Simulation summary

[r²SCAN] CrCoIrAl (F4̄3m): calculated band gap including spin-orbit coupling = 0.00 eV
[r²SCAN] CaRhIrGa₂ (P4/nmm): calculated band gap including spin-orbit coupling = 0.00 eV
[r²SCAN] Sr₄GaBi (C2/c): calculated band gap including spin-orbit coupling = 0.00 eV
[r²SCAN] La₆Sn₃N₂ (I4/mmm): calculated band gap including spin-orbit coupling = 0.00 eV
[r²SCAN] MgPt₂Sn₂ (Pmmn): calculated band gap including spin-orbit coupling = 0.00 eV
[HSE] Hg₄TeSeS₂ (I4̄2m): calculated band gap including spin-orbit coupling = 0.00 eV
[HSE] Ta2CTe2 (P-3m1): calculated band gap including spin-orbit coupling = 0.00 eV
[r²SCAN] Sc₄AuC₂Sb (P6̄m2): calculated band gap including spin-orbit coupling = 0.00 eV
[r²SCAN] Ta₄Rh₃Pd₉ (P6̄m2): calculated band gap including spin-orbit coupling = 0.00 eV
[r²SCAN] Hf₅Ir₆Zn (Immm): calculated band gap including spin-orbit coupling = 0.00 eV
[r²SCAN] PtAl₈ (I4/mmm): calculated band gap including spin-orbit coupling = 0.00 eV
[r²SCAN] Co3RuIr3 (P63/m): calculated band gap including spin-orbit coupling = 0.00 eV
[r²SCAN] Ta₆PtIn (Pm3̄): calculated band gap including spin-orbit coupling = 0.00 eV
[r²SCAN] Ti3IrSe6 (R-3): calculated band gap including spin-orbit coupling = 0.00 eV
[HSE] Y₆Bi₃SbAs₂ (C2/m): calculated band gap including spin-orbit coupling = 0.00 eV
[r²SCAN] MnPa2S5 (Pbam): calculated band gap including spin-orbit coupling = 0.00 eV